- AgPb₂S₄Y in P2/m: r²SCAN+rVV10+SOC (remark: doubtful) m_e* 0.38 m₀
- Mg₂P₄PbSi in I-4: r2SCAN m_e* 0.36 m₀
- Cs₃HO₄Te in P-43m: PBEsol m_e* 1.13 m₀
- B₂Ga₂P₃Sb in R3m: PBEsol (remark: doubtful) m_e* 0.36 m₀